crystal & space group & case & functional & remark & result \\
\hline
gas-phase dissociative electron attachment e⁻ + AsCl2(NEt2) → AsCl2 + NEt2⁻ & - & - & ωB97M-V//ωB97X-D3(BJ) & not checked against measurements & thermodynamic threshold (T = 0 K) 1.86 eV \\
As dangling bond (backed by one Al, one Ga and one In) near the interface of Al$_2$O$_3$ on As-terminated In$_{0.5}$Ga$_{0.5}$As(001) & - & 1.0 Å into the In0.5Ga0.5As from interface 2, the lower As-terminated (001) face of In0.5Ga0.5As against Al2O3, total charge 0, reaction: As-H + HF → As-F + H2 & HSE & one path at one site in one model; an end point may not be fully relaxed; more than one step, with one saddle converged; the path dips below its start; not checked against measurements & energy barrier from the initial state to the transition state 1.06 eV \\
C diffusion in fcc Ag (bulk) & - & - & RPBE & the same calculation in r2SCAN missed its lab check & Q$_d$, including any defect formation 0.71 eV \\
a-In–Ga–Zn–O with cation ratio In:Ga:Zn = 2:1:1 & - & O atom (bonded to 1 In, 2 Ga and 1 Zn at 1.87 to 2.31 Å), defect-free, quenched sample 7 & r2SCAN with semicore states & such values missed their lab check; a learned potential made the glass & ¹⁷O C_Q 2.97 MHz \\
zirconium & P6$_3$/mmc & cobalt interstitial migration & PBEsol on r2SCAN geometries & not checked against measurements; a lower path may be missing; activation energies built on it missed their lab check & E$_m$ along [001] 0.35 eV; barrier to long-range 3D migration 0.35 eV \\
an isolated pair of neutral N and Cs atoms & - & lowest electronic state found, relative to the separate atoms & scalar-relativistic r2SCAN & not checked against measurements & interatomic potential at 0.2 Å 7102.3 eV; interatomic potential at 0.25 Å 4383.0 eV; interatomic potential at 0.3 Å 2891.6 eV; interatomic potential at 0.35 Å 2015.1 eV; interatomic potential at 0.4 Å 1453.1 eV; interatomic potential at 0.45 Å 1063.5 eV \\
the gas-phase ion-pair formation e⁻ + YCl2(OEt) → YCl(OEt)⁺ + Cl⁻ + e⁻ & - & - & r2SCAN-D4//ωB97X-D3(BJ) & not checked against measurements & thermodynamic threshold (T = 0 K) 7.58 eV \\
gallium-doped wurtzite Al$_{0.75}$Sc$_{0.25}$N (8.33% of cation sites) & - & (0001) film at +1% biaxial strain, one quasi-random Al32Sc12Ga4N48 cell & LDA & not checked against measurements & ε$_{11}$^S (static, ⊥ c) 9.68; static dielectric constant along c at fixed strain 13.26 \\
MoO$_2$Cl$_2$(ads) → MoOCl$_2$(ads) + O(ads) on Mo(110) at a Si precoverage of 10.7 nm⁻² & - & 1.12 nm² cell & harmonic transition-state theory on r2SCAN+rVV10//rev-vdW-DF2 & the same calculation in rev-vdW-DF2 missed its lab check on clean surfaces' barriers; the barrier may be too high, as the path starts above the reactants' lowest state; the saddle has no imaginary mode on a rigid slab; the surface itself rearranges; may be too fast, as any rise to the separated fragments isn't counted & log10 γ at 300 °C, γ = reaction probability per gas-surface collision 0.0 \\
c-CH$_2$CH$_2$CH$_2$CH$_2$CHCH/Co(0001) & - & - & r2SCAN+rVV10//rev-vdW-DF2 & the same calculation in rev-vdW-DF2 missed its lab check on binding energies & ΔG$_{ads}$ (harmonic approximation, 200 °C, 10 Pa) -0.03 eV; ΔG$_{ads}$ (harmonic approximation, 300 °C, 10 Pa) 0.24 eV; ΔG$_{ads}$ (harmonic approximation, 400 °C, 10 Pa) 0.51 eV \\
m-zirconium oxide & - & carbon incorporated on the oxygen sublattice (C$_\text{O}$), charge +1, spin 1/2, on the O site with 3 Zr at a mean 2.09 Å, about C1 symmetry, nucleus: Zr with 7 O at 2.04 to 2.31 Å, 3.22 Å from the atom with the most spin & r2SCAN on HSE06 geometries & this charge is never the stable one & e²qQ/h (⁹¹Zr) -39.6 MHz; ∫(ρ↑ − ρ↓) dV over the atom's Voronoi cell 0.012 electrons \\
silicon (100) surface in the 2×1 reconstruction with one chlorine atom bonded to each dimer atom & - & C atom (in CH3; bonded to 3 H, and to Si of the surface) of reacted HfCp2Me2 (split into C11H13ClHf (with Cl from the slab, with no bond to the surface) and CH3 (on Si)), coverage 0.85 per nm² & r2SCAN ΔSCF on r2SCAN+rVV10 geometries & its lab check passed, but had no case like this; other products may be lower & binding energy E$_b$ of the carbon 1s level with respect to the vacuum level of the surface without adsorbates (calibrated to one measured line) 289.05 eV \\
two-atom system of uncharged Ga and Zr in free space & - & lowest electronic state found & scalar-relativistic r2SCAN & - & excitation energy from the lowest to the next electron configuration found at 2.4 Å 0.65 eV \\
the first transition state in the aqueous cleavage of the Si-O bond of Si(OSiH3)(OH)2-OH (a cluster model of SiO2) by F⁻ & - & 3 further explicit waters, etchant at 1 mol/L, associative path; at this point: Si-F forms & ωB97M-V/SMD//B3LYP-D4 & - & WBI(Si–O_leaving) 0.72; q$_{IAO}$(central Si) 1.91 e; partial charge on the leaving oxygen from intrinsic atomic orbital analysis -0.90 e; Wiberg index of the developing Si···F bond 0.21 \\
stepped Si(001)-(2×1) (rebonded SB steps, otherwise clean) & - & reaction Cl* + H* → HCl(g) (recombinative desorption) at two neighbouring rebonded atoms at a step's foot (Ge-Cl and Ge-H), 4.73 nm² cell & HSE06-D3(BJ)//r2SCAN+rVV10 & not checked against measurements; a structure isn't fully relaxed; the steps were kept buckled, though a level form with spins is lower in some methods & ΔE$_{rxn}$ (separated products) 2.08 eV \\
CHCHO(ads) → C$_2$H$_2$(ads) + O(ads) on the Ru(10$\bar{1}$1) surface & - & - & optB88-vdW//rev-vdW-DF2 & the same calculation in rev-vdW-DF2 missed its lab check & activation barrier relative to the adsorbed reactant 0.59 eV \\
palladium & Fm$\bar{3}$m & In solute atom at the (111) surface, unreconstructed, with the A step (close-packed, with a square microfacet), on the vicinal (557) surface with terraces 13.4 Å wide, one In per 8.2 Å of step & GGA-PBEsol & not checked against measurements; the binding is too near zero to tell its sign & step-edge binding energy E$_b$ (most favourable terrace site to most favourable step site, positive for attraction to the step) 0.03 eV; change in step energy per unit length on moving In from the terrace to the step -4 meV/Å; log10 enrichment factor of the preferred step site over the preferred terrace site from dilute-limit Boltzmann statistics at 25 °C 0.5; log10 enrichment factor of the preferred step site over the preferred terrace site from dilute-limit Boltzmann statistics at 200 °C 0.3; log10 enrichment factor of the preferred step site over the preferred terrace site from dilute-limit Boltzmann statistics at 400 °C 0.2 \\
gallium(III) nitride & - & antimony incorporated on the nitrogen sublattice (Sb$_\text{N}$), charge +1, spin 1/2, about C1 symmetry, nucleus: Ga with 4 N at 1.92 to 1.95 Å, 4.98 Å from the atom with the most spin & DD-PBE0 on HSE06 geometries & - & ⁶⁹Ga quadrupolar coupling constant C$_Q$ -8.66 MHz; ∫(ρ↑ − ρ↓) dV over the atom's Voronoi cell 0.006 electrons \\
alpha-germanium monotelluride & - & nickel incorporated on the germanium sublattice (Ni$_\text{Ge}$), in the growth that favours it most, with chemical potentials relative to the elements of -0.57 eV for Ni and 0 eV for Ge & r2SCAN+rVV10 with HSE06 band edges & not checked against measurements & formation energy at the VBM for charge state 0 1.09 eV; formation energy at the VBM for charge state -2 1.49 eV; formation energy with the Fermi level at midgap 0.77 eV \\
gaseous WHCl & - & name: chlorohydridotungsten & binary-encounter-Bethe (BEB) theory on Hartree-Fock orbitals with an ωB97M-V threshold & not checked against measurements; Hartree-Fock's electronic state may differ from DFT's & peak value of the total electron ionisation cross-section Q$_{ion}$ 9.47 Å²; electron energy at the ionization cross section maximum 64 eV \\
amorphous In-Ga-Zn oxide (In:Ga:Zn = 2:1:2) & - & mean spectrum of 8 random O atoms, defect-free, quenched sample 4, 1 eV broadening, energy scale calibrated to ZnO's measured peak & r2SCAN with half a core hole & such values missed their lab check; a learned potential made the glass & rising-edge energy at 0.25 Mb in the O K-edge absorption spectrum 531.62 eV; O K-edge XAS intensity-weighted average energy (IWAE, 528–548 eV) 538.61 eV; oxygen K-edge absorption peak energy (1st of 2 peaks) 534.5 eV; O K-edge NEXAFS peak energy (2nd peak out of 2) 537.7 eV \\
glassy InGaZnO$_4$ & - & O atom (bonded to 1 In, 2 Ga and 1 Zn; 3.70 Å from the defect) at an O vacancy (charge +2; the missing O was bonded to 2 In and 2 Zn; nearest metals Zn at 2.2 Å, In at 2.3 Å, In at 2.4 Å, Zn at 2.5 Å and Zn at 3.4 Å) & r²SCAN & not checked against measurements; a learned potential made the glass; without the cell's charged background, about 0.2 eV higher per unit of positive charge; with the core hole its sign may differ & initial-state contribution to the O 1s binding energy shift from the average over O atoms in the defect-free film -0.08 eV; defect-induced initial-state shift in the O 1s binding energy of the same atom 0.10 eV \\
free-standing (001) slab of polar orthorhombic (Pca21) HfO$_2$ with 6 cation layers & - & polar axis c, with 2 × (OH⁻ added on the positive face and H⁺ added on the negative face) per 26 Å² cell, faces named by its polarization as cut & r2SCAN+rVV10 & not checked against measurements; the film left that phase as it relaxed, and what it became depends on the search & ⟨M–O⟩ bond length of 2-coordinated O at the negative polar (P⁻) termination 1.99 Å; average Bader charge of O bonded to 2 cations at the negative polar face -1.27 e; ⟨M–O⟩ bond length of 3-coordinated O at the negative polar (P⁻) termination 2.10 Å; average Bader charge of O bonded to 3 cations at the negative polar face -1.32 e; ⟨d(M–OH)⟩ for μ_2-OH on the P− face 2.17 Å; average QTAIM charge of OH with 2 cation neighbors at the surface with negative polarization charge -0.68 e \\
Si$_{30}$C$_{10}$O$_{55}$H$_{30}$ model of organosilicate glass (SiCOH) with a methyl-to-silicon ratio of 1:3 & - & reaction Si-O + NH3 → Si-NH2 + H-O of one molecule with one Si-O bond, lowest found in a search over such bonds & r2SCAN on r2SCAN+rVV10 geometries & barely checked against measurements; the glass is a bond-switching model; probably about 0.2 eV too low, to judge by coupled cluster on molecules & E$_{TS}$ (vs. free gas + empty glass) 0.77 eV \\